Calculated properties

- LuIr2B2 (P6222, #180): DFT-r2SCAN net magnetization 0.00 μ_B/atom
- Y2CoGe2 (C2/m, #12): DFT-r2SCAN E_f -0.77 eV atom⁻¹
- Na2CdO2 (Ibam): DFT-PBE ρ_calc 3.88 g/cm^3, energy relative to competing phases 32 meV per atom, energy of cohesion 2.98 eV atom⁻¹
- Hf2SnO6 (Pbcn, #60): DFT-r2SCAN volume 12.1 Å³ per atom